Compound & Theory & Binding of H2O [kJ/mol] & Binding of CH3CN [kJ/mol] & Density [g/cm³] & Largest sphere that passes [Å] \\
\hline
Zr site in the OFF silica framework with 2 Ge & PBE-D4 & 70.7 & 97.4 & 1.71 & 6.0 \\